Simulation summary

Crystal; System; Theory; Result
antipolar orthorhombic (Pbca) Hf0.5Zr0.5O2 with Sr on 6.25% of the cation sites and compensating vacancies on 3.12% of the O sites; clamped to the polar phase's (001) plane at +2% biaxial strain, in its own lowest orientation, one quasi-random Hf15Zr15Sr2O62 cell; r2SCAN+rVV10; "mean qB(Sr) 1.60 e; mean qB(Hf) 2.72 e; mean qB(Zr) 2.68 e; mean qB(O) -1.36 e"
monoclinic HfO2 (P21/c) alloyed with Sr and W at 3.12% and 3.12% of the metal sites, respectively; stress-free, Hf30SrWO64 SQS supercell, one configuration; r2SCAN+rVV10; "mean qB(Sr) 1.58 e; mean qB(Hf) 2.72 e; mean qB(W) 3.13 e; mean qB(O) -1.35 e"
Sr-doped antipolar orthorhombic Pbca Hf0.25Zr0.75O2 with 6.25% Sr on the cation sites and 3.12% charge-compensating O vacancies on the O sites; stress-free, Zr23Hf7Sr2O62 SQS supercell, one configuration; r2SCAN+rVV10; "mean qB(Sr) 1.60 e; mean qB(Zr) 2.68 e; mean qB(Hf) 2.72 e; mean qB(O) -1.35 e"